{"formula": "a-In–Ga–Zn–O with cation ratio In:Ga:Zn = 5:1:3", "case": "O atom (bonded to 1 Ga and 2 Zn; 3.95 Å from the defect) at two interstitial H from a split H2 (charge 0; as one H on metal and a hydroxyl; the metals nearest to either H are Zn at 1.7 Å, Zn at 2.0 Å, In at 2.5 Å, In at 2.6 Å and In at 2.6 Å)", "xc": "DFT (r2SCAN)", "remark": "not checked against measurements; a learned potential made the glass; with the core hole its sign may differ", "initial-state O 1s binding-energy shift (relative to its element's mean in the defect-free film) [eV]": 0.08, "initial-state O 1s binding-energy shift (relative to the same atom without the defect) [eV]": 0.26}
{"formula": "amorphous In-Zn oxide (In:Zn = 1:3)", "case": "O atom (bonded to 4 Zn; 2.89 Å from the defect) at an O vacancy holding two H (charge 0; as two H on metals; the missing O was bonded to 4 Zn; nearest metals Zn at 1.7 Å, Zn at 2.0 Å, Zn at 2.5 Å, Zn at 3.1 Å and Zn at 3.4 Å)", "xc": "DFT (r2SCAN)", "remark": "not checked against measurements; a learned potential made the glass; includes a lasting rearrangement of the glass; with the core hole its sign may differ", "initial-state O 1s binding-energy shift (relative to its element's mean in the defect-free film) [eV]": 0.35, "initial-state O 1s binding-energy shift (relative to the same atom without the defect) [eV]": 0.00}